* 3C-SiC [F-43m], -1% uniaxial strain along [001]: GGA-PBE ρ_calc 3.187 g cm⁻³, ⟨d_NN⟩ 1.893 Å, distance from carbon to the closest atom in its first coordination shell 1.893 Å, first-shell C bond distance (max.) 1.893 Å, average Poisson strain 0.255 % [experiment: unstrained SiC (3C, F-43m): density 3.2 g/cm³ (300 K)]
* Rb2AuAlF6 [Fm-3m]: GGA-PBEsol ρ_calc 5.383 g cm⁻³, ⟨d_NN⟩ 2.132 Å, a-axis lattice constant 8.563 Å, average Au-site bond length (6 nearest neighbors) 2.455 Å
* LaSn2NbO6 [P4/mmm]: r2SCAN meta-GGA ρ_calc 5.816 g cm⁻³, ⟨d_NN⟩ 2.243 Å, a-axis lattice constant 4.343 Å, unit cell dimension c 8.556 Å, average Sn-site bond length (12 nearest neighbors) 3.065 Å
* Ca2LaFeO6 [R-3]: GGA-PBE ρ_calc 4.556 g cm⁻³, ⟨d_NN⟩ 2.035 Å, a-axis lattice constant 5.869 Å, unit cell dimension c 13.59 Å, average Ca-site bond length (6 nearest neighbors) 2.422 Å